formula  space group  case  functional  formation energy [eV]
ScGa2Al3N6  Cm  neutral scandium on the gallium site (Sc_Ga) (site 1 of 2), vs. pure elements, 36 atoms/cell  PBEsol  -2.07
FeB-type TiSi  -  neutral oxygen interstitial defect (O_i), Si-rich environment, 32 atoms per supercell  r2SCAN  -1.21
SnSi4C3Ge2  P3m1  neutral tin on the silicon site (Sn_Si) (site 3 of 4), vs. pure elements, 30 atoms/cell  PBEsol  -0.01
Pb4C3Ge  P-4m2  neutral vacancy on the carbon sublattice (V_C) (site 1 of 2), vs. pure elements, 32 atoms/cell  PET-OMAD-S (machine-learned potential)  -2.73